Computed values

Q: What does r2SCAN+rVV10 give for a tetragonal P4mm BaTiO3(001) ferroelectric capacitor with Al(001) electrodes under short-circuit boundary conditions (16 cation planes thick, ending in TiO2 below and BaO above, fcc Al strained to fit the film, started as one domain, polarized toward the top interface, polarity named as it started) (remark: not checked against measurements; the film split into two opposed domains, so its polarization and field are only means; an electrode reconstructed; carriers spilled into the film in r2SCAN+rVV10, so barriers and fields reflect a pinned band edge, not the interface)?
A: The normal component of the zero-field polarisation for the structure at the film's mid-thickness is -0.5 μC/cm2.

Q: What does r2SCAN+rVV10 give for a shorted capacitor of polar (Pca21) Hf0.5Zr0.5O2 (001) between Ti-ended TiN(111) electrodes (8 cation planes thick, ordered alloy, rock-salt TiN strained to fit the film, abrupt single-domain model, polarization counted from cubic fluorite, with Nb in place of all the outermost cations and 1/2 O added for each outermost cation at its top interface, polarized toward the top interface) (remark: not checked against measurements)?
A: The zero-field out-of-plane polarisation of the structure at the film centre, referenced to the cubic fluorite phase is 57.5 μC/cm2, the electric displacement at the centre of the film is 58.4 μC/cm2, the εzz at the film center (relative to bulk at the same in-plane lattice) is -0.1 % and the bulk value of the average out-of-plane cation–anion polar shift is 0.29 Å.

Q: What does r2SCAN+rVV10 give for a shorted metal-ferroelectric-metal structure of Pca2_1 Hf0.5Zr0.5O2(001) with W(110) as top and bottom electrodes (8 cation planes thick, ordered alloy, bcc W strained to fit the film, abrupt single-domain model, polarization counted from cubic fluorite, with Hf in place of all the outermost cations at its top interface, polarized away from the top interface) (remark: not checked against measurements)?
A: The zero-field out-of-plane polarisation of the structure at the film centre, referenced to the cubic fluorite phase is 59.1 μC/cm2, the electric displacement at the centre of the film is 60.6 μC/cm2, the εzz at the film center (relative to bulk at the same in-plane lattice) is -0.3 % and the bulk value of the average out-of-plane cation–anion polar shift is 0.29 Å.

Task: estimate the r2SCAN+rVV10 result for FE Hf0.5Zr0.5O2(111) (Pca2_1) between (111)-oriented platinum plates with no voltage across them (6 cation planes thick, ordered alloy, fcc Pt strained to fit the film, abrupt single-domain model, polarization counted from cubic fluorite, with La in place of all the outermost cations and 1/2 O removed for each outermost cation at its top interface, polarized away from the top interface) (remark: not checked against measurements).
Answer: zero-field out-of-plane polarisation of the structure at the film centre, referenced to the cubic fluorite phase 21.8 μC/cm2, electric displacement at the centre of the film 18.6 μC/cm2, εzz at the film center (relative to bulk at the same in-plane lattice) 0.0 % and bulk value of the average out-of-plane cation–anion polar shift 0.17 Å

Task: estimate the r2SCAN+rVV10 result for a shorted capacitor of tetragonal (P4mm) BaTiO3 (001) between Ru(0001) electrodes (11 cation planes thick, ending in BaO, hcp Ru strained to fit the film, single domain) (remark: not checked against measurements; an interface reacted).
Answer: normal component of the zero-field polarisation for the structure at the film's mid-thickness 35.8 μC/cm2, electric displacement at the centre of the film 36.2 μC/cm2 and εzz at the film center (relative to bulk at the same in-plane lattice) 0.3 %

Task: estimate the r2SCAN+rVV10 result for a KNbO3(001) thin-film capacitor (polar tetragonal P4mm phase) with TiN(001) electrodes at zero bias (short circuit) (16 cation planes thick, ending in NbO2 below and KO above, rock-salt TiN strained to fit the film, started as one domain, polarized away from the top interface) (remark: not checked against measurements; the electrode is strained by up to 6.0%; carriers spilled into the film in r2SCAN+rVV10, so barriers and fields reflect a pinned band edge, not the interface).
Answer: normal component of the zero-field polarisation for the structure at the film's mid-thickness 35.8 μC/cm2

Q: What does r2SCAN+rVV10 give for a shorted metal-ferroelectric-metal structure of Pca2_1 ZrO2(001) with Mo(110) as top and bottom electrodes (8 cation planes thick, bcc Mo strained to fit the film, abrupt single-domain model, polarization counted from cubic fluorite, with 1 O removed for each outermost cation at its top interface, polarized away from the top interface) (remark: not checked against measurements)?
A: The zero-field out-of-plane polarisation of the structure at the film centre, referenced to the cubic fluorite phase is 55.6 μC/cm2, the electric displacement at the centre of the film is 56.1 μC/cm2, the εzz at the film center (relative to bulk at the same in-plane lattice) is -0.2 % and the bulk value of the average out-of-plane cation–anion polar shift is 0.29 Å.